InMe3 adsorbed on Si(111), with one OH on each top Si atom, 0.87 intact molecules per nm²; r2SCAN+rVV10 (remark: an idealized termination; at best metastable, as a reacted form is lower in r2SCAN+rVV10); closest bonding distance of adsorbate In to surface O: 2.43 angstrom; largest change in In-C bond length on adsorption: 0.015 angstrom